{"formula": "CoRuMgSi (1 1 0)", "sg": "F-43m", "case": "8.2 Å thick", "xc": "DFT (PBEsol)", "mean density of states in a window of roughly ±0.2 eV centred on EF [states/eV per atom]": 1.025}
{"formula": "NiCaSb2", "sg": "P4/nmm", "case": "neutral Ca vacancy (V_Ca), 32-atom host supercell", "xc": "r2SCAN+rVV10", "mean density of states in a window of roughly ±0.4 eV centred on EF [states/eV per atom]": 0.543}
{"formula": "YHSe2", "sg": "P21/m", "case": "ultrathin sheet, 1L", "xc": "N12-SX", "calculated lowest direct bandgap [eV]": 3.230}
{"formula": "RhSrO6I (11-20)", "sg": "P312", "case": "10.4 Å thick", "xc": "hybrid DFT (HSE06)", "calculated E_gap [eV]": 2.5}
{"formula": "Cs3As", "sg": "P63cm", "case": "substitutional Sn on the As site (Sn_As), on 1 of 6 sublattice sites", "xc": "MACE-MPA-0 (machine-learned potential)", "ΔE_sub [eV]": 1.0}
{"formula": "Al5GaAs3Sb3", "sg": "Pm", "xc": "hybrid DFT (HSE06)", "cell parameter a [Å]": 7.259, "b lattice parameter [Å]": 4.188, "cell parameter along the c axis [Å]": 10.24}
{"formula": "Sb5Se5S2 (1 0 0)", "sg": "C2/m", "case": "19.7 Å thick", "xc": "DFT (r2SCAN)", "work function Φ [eV]": 4.5}
{"formula": "Pt3Ca4", "sg": "R-3m", "xc": "MS-B86bl", "mean density of states in a window of roughly ±0.2 eV centred on EF [states/eV per atom]": 0.360}